Calculated properties

binary-encounter-Bethe (BEB) theory on G0W0 levels//ωB97X-D3(BJ) gives gaseous SnH2(py) (name: dihydrido(pyridine)tin) (remark: not checked against measurements) an electron energy at the peak of the ionization cross section of 64 eV.

binary-encounter-Bethe (BEB) theory on G0W0 levels//ωB97X-D3(BJ) gives gaseous SeI3 (name: selenium triiodide) (remark: not checked against measurements) an electron energy at the peak of the ionization cross section of 52 eV.

binary-encounter-Bethe (BEB) theory on G0W0 levels//ωB97X-D3(BJ) gives gaseous GeCl3(NSi2H6) (name: trichloro(disilylamino)germane) (remark: not checked against measurements) an electron energy at the peak of the ionization cross section of 67 eV.

binary-encounter-Bethe (BEB) theory on G0W0 levels//ωB97X-D3(BJ) predicts that gaseous Sn(GeH3)Cl3 (name: trichloro(germyl)tin) (remark: not checked against measurements) has an electron energy at the peak of the ionization cross section of 64 eV.

binary-encounter-Bethe (BEB) theory on G0W0 levels//ωB97X-D3(BJ) gives gaseous GaMe(NCO) (name: (isocyanato)(methyl)gallium) (remark: not checked against measurements) an electron energy at the peak of the ionization cross section of 82 eV.

binary-encounter-Bethe (BEB) theory on G0W0 levels//ωB97X-D3(BJ) gives gaseous SiH3Me (name: methylsilane) (remark: not checked against measurements) an electron energy at the peak of the ionization cross section of 65 eV.

binary-encounter-Bethe (BEB) theory on G0W0 levels//ωB97X-D3(BJ) predicts that gaseous ZnMe(NEtMe) (name: (ethylmethylamido)(methyl)zinc) (remark: not checked against measurements) has an electron energy at the peak of the ionization cross section of 78 eV.

binary-encounter-Bethe (BEB) theory on G0W0 levels//ωB97X-D3(BJ) gives gaseous ZnMe2(NHMe2) (name: (dimethylamine)dimethylzinc) (remark: not checked against measurements) an electron energy at the peak of the ionization cross section of 78 eV.

binary-encounter-Bethe (BEB) theory on G0W0 levels//ωB97X-D3(BJ) predicts that gaseous AlH(NH3) (name: amminehydridoaluminium) (remark: not checked against measurements) has an electron energy at the peak of the ionization cross section of 50 eV.

binary-encounter-Bethe (BEB) theory on G0W0 levels//ωB97X-D3(BJ) gives gaseous Ga(AsH3) (name: (arsine)gallium) (remark: not checked against measurements) an electron energy at the peak of the ionization cross section of 52 eV.

binary-encounter-Bethe (BEB) theory on G0W0 levels//ωB97X-D3(BJ) predicts that gaseous InBrI (name: bromoiodoindium) (remark: not checked against measurements) has an electron energy at the peak of the ionization cross section of 58 eV.

binary-encounter-Bethe (BEB) theory on G0W0 levels//ωB97X-D3(BJ) predicts that gaseous SeCl(NHMe) (name: chloro(methylamido)selenium) (remark: not checked against measurements) has an electron energy at the peak of the ionization cross section of 68 eV.